DFT results

| crystal | space group | case | functional | remark | result |
|---|---|---|---|---|---|
| Al5RhW4 | No. 83 | - | SG4 | - | V/N 15 Å3/atom |
| Ba2LaTaO6 | R-3 | +1.6% uniaxial strain along [1-100] | hybrid DFT (HSE06) | doubtful: the cells may differ in a second way, such as a distortion that only some of them made, so their differences needn't come from the stated change | calculated lowest direct bandgap 5.220 eV; longitudinal stress in uniaxial tension (+) or compression (−) 1.847 GPa |